Simulation summary

Be2Cu2Ni (#139), (001) surface plane; r²SCAN (remark: on (001), next to Cu); H2 dissociation barrier starting from the gas-phase molecule at the r2SCAN level 0.41 eV; E_TS for H2 dissociation in r2SCAN 0.41 eV